Computed values

Task: estimate the r2SCAN+rVV10 result for In-site Ag in free-standing InSe single layer (remark: a lower bound, as the guest's own compounds aren't counted; not checked against measurements).
Answer: formation energy when neutral (In-rich, with Ag from fcc Ag) 2.06 eV and formation energy when neutral (Se-rich, with Ag from fcc Ag) 0.86 eV

Task: estimate the HSE06 hybrid DFT result for W_Mo+V_Se defect complex in free-standing 2H-MoSe$_2$ single layer (remark: a lower bound, as the guest's own compounds aren't counted; not checked against measurements).
Answer: formation energy when neutral (Mo-rich, with W from bcc W) 2.05 eV and formation energy when neutral (Se-rich, with W from bcc W) 0.89 eV

Q: What does r2SCAN+rVV10 give for N on S's site in free-standing monolayer MoS2 (2H) under 2% biaxial tension (remark: not checked against measurements)?
A: The formation energy when neutral (from N2 gas and α-S) is 2.02 eV.

Q: What does r2SCAN+rVV10 give for W-substitutional Si in freestanding ML 2H-WS$_2$ (remark: not checked against measurements)?
A: The formation energy when neutral (from diamond-structure Si and bcc W) is 4.16 eV.

Task: estimate the rev-vdW-DF2 result for Bi_B defect in a freestanding h-BN monolayer (remark: depends on the cell's size; not checked against measurements).
Answer: formation energy when neutral (from solid Bi and α-B) 5.27 eV

Task: estimate the rev-vdW-DF2 result for Se on Te's site in free-standing monolayer 2H-MoTe2 (remark: not checked against measurements).
Answer: formation energy when neutral (from solid Se and solid Te) -0.60 eV

Task: estimate the HSE06 hybrid DFT result for Li adatom on a freestanding 2H-WSe$_2$ monolayer (remark: depends on the cell's size; not checked against measurements).
Answer: formation energy when neutral (from bcc Li) 0.50 eV

Task: estimate the HSE06 hybrid DFT result for Se-substitutional Br in freestanding ML 1T-ZrSe$_2$ (remark: depends on the cell's size; not checked against measurements).
Answer: formation energy when neutral (from solid Br and solid Se) -0.01 eV

Task: estimate the HSE06 hybrid DFT result for an adatom of Ni on free-standing monolayer 1T-PtSe2 (remark: a hybrid suits the metal reservoir poorly; not checked against measurements).
Answer: formation energy when neutral (from fcc Ni) 1.58 eV

Task: estimate the rev-vdW-DF2 result for a single As atom adsorbed on a free-standing β-arsenene monolayer (remark: depends on the cell's size; not checked against measurements).
Answer: formation energy when neutral (from solid As) 1.50 eV and formation energy when neutral (with As from the monolayer itself) 1.37 eV

Q: What does rev-vdW-DF2 give for S-substitutional As in freestanding ML 1T-SnS$_2$ (remark: not checked against measurements)?
A: The formation energy when neutral (from solid As and α-S) is 2.07 eV.

Task: estimate the HSE06 hybrid DFT result for Hf-substitutional Co in freestanding ML 1T-HfS$_2$ (remark: a hybrid suits the metal reservoir poorly; not checked against measurements).
Answer: formation energy when neutral (from hcp Co and hcp Hf) 5.59 eV

Q: What does HSE06 hybrid DFT give for the Ga interstitial embedded within the layer of free-standing monolayer GaS (remark: the same atoms are lower as another defect; not checked against measurements)?
A: The formation energy when neutral (from solid Ga) is 3.52 eV, the formation energy when neutral (Ga-rich) is 3.52 eV and the formation energy when neutral (S-rich) is 5.07 eV.

Q: What does rev-vdW-DF2 give for Se-site N in free-standing GaSe single layer (remark: a lower bound, as the guest's own compounds aren't counted; not checked against measurements)?
A: The formation energy when neutral (Ga-rich, with N from N2 gas) is 1.01 eV and the formation energy when neutral (Se-rich, with N from N2 gas) is 2.07 eV.

Task: estimate the HSE06 hybrid DFT result for an adsorbed Au adatom on a free-standing pentagonal PdS$_2$ sheet one layer thick (remark: a hybrid suits the metal reservoir poorly; not checked against measurements).
Answer: formation energy when neutral (from fcc Au) 2.37 eV

Task: estimate the HSE06 hybrid DFT result for substrate-free 1L-GaTe with one adsorbed H atom (remark: the same atoms are lower as another defect; not checked against measurements).
Answer: formation energy when neutral (from H2 gas) 1.85 eV

Task: estimate the HSE06 hybrid DFT result for substitutional O at an inner S site in a freestanding TiS$_3$ monolayer (remark: not checked against measurements).
Answer: formation energy when neutral (from O2 gas and α-S) -1.42 eV